First-principles data

Ni substituting for Al at the Σ3 (111)[1-10] symmetric tilt grain boundary in RhAl with the CsCl structure, substituting on the most open Al site, one solute atom per 0.61 nm² by r2SCAN (remark: not checked against measurements) -> segregation energy relative to a substitutional site in bulk RhAl (negative = favorable segregation) -0.29 eV